First-principles data

compound & system & functional & remark & ¹⁷O quadrupolar coupling constant C_Q [MHz] \\
\hline
amorphous In-Ga oxide (In:Ga = 1:5) & O atom (bonded to 2 In and 2 Ga; 3.35 Å from the defect) at interstitial H (charge -1; as a hydroxyl; nearest metals Ga at 2.6 Å, Ga at 2.6 Å, Ga at 2.8 Å, Ga at 2.8 Å and In at 3.0 Å) & HSE06 on r2SCAN geometries & such values missed their lab check; a learned potential made the glass; the structure isn't a minimum in HSE06; metals trap two of the electrons, and in HSE06 such forms are almost never as stable as charge +1; includes a lasting rearrangement of the glass & 2.35 \\